Computed values

NaCaBiO₄ (Imma, No. 74), (110) slab, alternate slab termination
functional: r2SCAN
remark: may be polar
surface energy: 0.76 J/m2

manganese(II) phosphide (C2/m, No. 12)
functional: r2SCAN+rVV10
energy of formation: -0.58 eV/atom

Mn2GaBi (P4/nmm)
functional: r2SCAN
net moment: 0.00 μB/atom

TiIr₂O₆ (P2₁/c, No. 14)
functional: r2SCAN
density: 9.24 g/cm³
energy above competing phases: 14 meV/atom
cohesive energy: 5.73 eV/atom
states at Fermi level: 0.34 per eV per atom

BaInNb2N5 (Pnma)
functional: r2SCAN
energy of formation: -0.94 eV/atom

Cs₂BaMn₄P₄ (I4/mmm, No. 139)
functional: r2SCAN+rVV10
largest atomic moment: 3.76 μB
magnetisation: 0.00 T
lead of parallel spins over the best other order: -489 meV per magnetic atom

Ge2N (P21/c)
functional: r2SCAN
energy of formation: 0.14 eV/atom

Ni₉Pt₇ (R-3m, No. 166)
functional: r2SCAN
largest atomic moment: 1.01 μB
magnetisation: 0.53 T
size of the spin polarisation at Fermi level: 49 %
lead of parallel spins over the best other order: 16 meV per magnetic atom

AgV₂O₅ (Pna2₁, No. 33)
functional: r2SCAN+U
density: 4.41 g/cm³
energy above competing phases: 48 meV/atom

Mn₃WO₆ (Pc, No. 7)
functional: r2SCAN+U
density: 6.63 g/cm³
energy above competing phases: 22 meV/atom

Ni₃Pd₄Ga (Im-3m, No. 229), (110) slab, spin-restricted
functional: PBEsol
surface energy: 1.80 J/m2

rhombohedral LaNiO₃, (10-17) slab
functional: r2SCAN
surface energy: 1.47 J/m2

CsPaSe₃ (P6₃/mmc, No. 194)
functional: HSEsol
energy of formation: -1.58 eV/atom

Co2As2O7 (Cc)
functional: r2SCAN+U
net moment: 0.27 μB/atom

Y₂Cu₂MgS₅ (C2/c, No. 15)
functional: r2SCAN+rVV10
theoretical band gap: 1.36 eV

Hf3Fe3GaGe2 (P-62m)
functional: r2SCAN
shear modulus: 76 GPa
Young's modulus: 194 GPa